Simulation summary

Formula	Symmetry	Functional	Magnetic moment per atom [μ_B/atom]
NaAs4O6Br	#183	rev-vdW-DF2	0.00